Q: What does Stillinger-Weber (force field) give for Hg2ZnSTe2 (Imm2, No. 44) (remark: without LO-TO splitting)?
A: The highest zone-center phonon frequency is 406 cm-1.

Task: estimate the PET-OMat-S (machine-learned potential) result for La2Pt3AuSn3Si (P1, No. 1).
Answer: volume 22.8 Å³/atom